Calculated properties

Formula & Space group & Case & Method & Result & measured \\
\hline
tetragonal ScTaPd$_{6}$ & P4/mmm, no. 123 & +1.5% [110] uniaxial strain & DFT (PBEsol) & E$_{strain}$ 2.668 meV/atom; longitudinal stress in uniaxial tension (+) or compression (−) 3.605 GPa & - \\
hexagonal InGaSSe & P$\bar{6}$m2, no. 187 & -3% [0001] uniaxial strain & DFT (LDA) & E$_{strain}$ 3.346 meV/atom; longitudinal stress in uniaxial tension (+) or compression (−) -1.421 GPa & - \\
tetragonal SrCaSn$_{2}$O$_{6}$ & P4/mmm, no. 123 & - & DFT (PBE) & cell parameter a 4.085 Å; c lattice constant 8.168 Å; crystal density 5.619 g/cm³; mean distance to the closest neighbouring atom 2.206 Å & - \\
monoclinic TaNb$_{5}$C$_{2}$N$_{4}$ & C2/m, no. 12 & - & PET-OMAD-S (machine-learned potential) & E$_{form}$ -1.03 eV atom⁻¹ & - \\
monoclinic W$_{4}$S$_{5}$Se$_{3}$ & Cm, no. 8 & +1% (100) biaxial strain & PBE+D3(BJ) & average volume per atom 18.6 Å³ per atom & - \\
GeSe & Fm-3m & on the lattice of SnSe & DFT (PBEsol) & G$_{H}$ 30.03 GPa; Hill-averaged Young's modulus 64.99 GPa; C11 72.47 GPa; C12 2.65 GPa; C44 27.16 GPa & - \\
cubic Pr$_{3}$CdC & Pm$\bar{3}$m, no. 221 & - & PBE+U & computed bandgap energy 0.00 eV & - \\
tetragonal SrPbGe$_{2}$O$_{6}$ & P4/mmm, no. 123 & uniaxial strain ∥ [001]: +2.25%, transverse dimensions constant & SevenNet-0 (machine-learned potential) & E$_{strain}$ 4.166 meV/atom; longitudinal stress in uniaxial tension (+) or compression (−) 4.904 GPa & - \\
orthorhombic GeSi$_{3}$O$_{8}$ & Pmmm, no. 47 & +2.4% (001) biaxial strain & rigid-ion Morse (force field) & E$_{strain}$ 19.69 meV/atom; mean in-plane normal stress in the tension-positive convention 14.61 GPa & - \\
tetragonal Sc$_{5}$AlN$_{6}$ & P4/mmm, no. 123 & - & DFT (PBEsol) & average volume per atom 10.8 Å³ per atom & - \\
γ-copper(I) iodide & F$\bar{4}$3m, no. 216 & - & DFT (PBE) & G$_{H}$ 14.39 GPa; Hill-averaged Young's modulus 38.40 GPa; C11 49.81 GPa; C12 33.05 GPa; C44 20.66 GPa & C11 = 45.1 GPa (sphalerite), C12 = 30.7 GPa (sphalerite), C44 = 18.2 GPa (sphalerite) \\
cubic lanthanum oxide & - & (111)-plane biaxial strain: +2.4%, cell clamped out of plane & DFT (PBEsol) & E$_{strain}$ 16.56 meV/atom; mean in-plane normal stress in the tension-positive convention 5.794 GPa & - \\